{"formula": "ZnSnO2F2", "sg": "Pmmm", "xc": "r2SCAN meta-GGA", "theoretical bandgap energy [eV]": 1.88}
{"formula": "FeTaTe3", "sg": "P21/m", "xc": "HSE06 hybrid DFT", "theoretical bandgap energy [eV]": 0.28}
{"formula": "TeS2O8", "sg": "P-1", "xc": "HSE06 hybrid DFT", "theoretical bandgap energy [eV]": 5.46}
{"formula": "Zr2CO", "sg": "C2/c", "xc": "r2SCAN meta-GGA", "theoretical bandgap energy [eV]": 0.00}
{"formula": "Na2MgSn", "sg": "P63/mmc", "xc": "HSE06 hybrid DFT", "theoretical bandgap energy [eV]": 0.27}
{"formula": "Bi2Ge2Te5", "sg": "P-3m1", "xc": "r2SCAN meta-GGA", "theoretical bandgap energy [eV]": 0.28}
{"formula": "La2Ti4O11", "sg": "P63", "xc": "HSE06 hybrid DFT", "theoretical bandgap energy [eV]": 4.25}
{"formula": "Bi2O2S", "sg": "Pnnm", "xc": "HSE06 hybrid DFT", "theoretical bandgap energy [eV]": 1.58}
{"formula": "BaSeF", "sg": "C2/m", "xc": "r²SCANh", "theoretical bandgap energy [eV]": 0.00}
{"formula": "La3Th2As5", "sg": "I4/mmm", "xc": "r²SCAN+rVV10", "theoretical bandgap energy [eV]": 0.00}
{"formula": "Au2InSb", "sg": "Pm", "xc": "r2SCAN meta-GGA", "theoretical bandgap energy [eV]": 0.00}
{"formula": "Bi2AsS2", "sg": "C2/m", "xc": "HSE06 hybrid DFT", "theoretical bandgap energy [eV]": 0.68}
{"formula": "KMgH3", "sg": "Pm-3m", "xc": "HSE06 hybrid DFT", "theoretical bandgap energy [eV]": 3.61}
{"formula": "Ag2MgSiTe4", "sg": "Pc", "xc": "HSE06 hybrid DFT", "theoretical bandgap energy [eV]": 1.87}
{"formula": "P2O5", "sg": "C2/c", "xc": "HSE06 hybrid DFT", "theoretical bandgap energy [eV]": 7.20, "experiment": "P2O5 (amorphous): optical gap 8.6 eV (UV absorption edge)"}
{"formula": "GaSiSe", "sg": "P-3m1", "xc": "HSE06 hybrid DFT", "theoretical bandgap energy [eV]": 1.66}